First-principles data

Within PBEsol, monoclinic vanadium tungsten silicide VW₂Si₆ (C2/m) is found to have a DOS within ~0.2 eV of EF of 0.307 states/eV per atom.